Calculated properties

compound	case	theory	remark	¹⁷⁷Hf Fermi contact hyperfine interaction [MHz]	¹⁷⁷Hf anisotropic hyperfine parameter b (A∥ = a + 2b) [MHz]
monoclinic hafnium dioxide	tantalum–lanthanum defect pair (Ta_Hf–La_Hf), charge -1, spin 1/2, about C1 symmetry, nucleus: Hf with 7 O at 2.06 to 2.26 Å, 3.41 Å from the atom with the most spin	PBEsol on HSE06 geometries	hardly checked against measurements for such a metal; the isotropic part lacks core polarization	12.6	0.53